| compound | space group | system | method | remark | result |
|---|---|---|---|---|---|
| ordered In₀.₁₂₅Ga₀.₈₇₅As₀.₁₂₅P₀.₈₇₅ | Pm, #6 | distant dopant pair | SCAN0 | - | calculated widest gap near the Fermi level 2.797 eV; calculated gap between filled and empty levels 2.797 eV |
| MnFe₂Ni₂ (1 1 0) | P4/mmm, #123 | 6.9 Å thin film | HSE06 | - | density of states within about 0.2 eV of the Fermi level 0.213 states/eV per atom; spin polarisation near the Fermi level 26.15 %; largest spin moment on one atom 4.344 μB |
| SrAg2Zn2 | P4/nmm | - | PET-OMat-S (machine-learned potential) | without LO-TO splitting | highest zone-center phonon 163 cm⁻¹ |
| ZrNiCuAl | F-43m, #216 | - | TM | - | density of states within about 0.4 eV of the Fermi level 0.470 states/eV per atom |